HSE06 run on cubic GaAs, Ga-site Ta, charge 0, spin 1, about Td symmetry finished: total spin population on the As atoms = 0.21 electrons, total spin population on the Ga atoms = 0.28 electrons, total spin population on the Ta atoms = 1.51 electrons